GeSi3 (P-4m2), Y on Ge's site, an ordered alloy; DFT (r2SCAN); distance from the Y atom to its nearest neighbour, Si (charge 0): 2.75 Å; displacement of the Y atom from the lattice site (charge 0): 0.92 Å; distance from the Y atom to its nearest neighbour, Si (charge -1): 2.77 Å; displacement of the Y atom from the lattice site (charge -1): 0.96 Å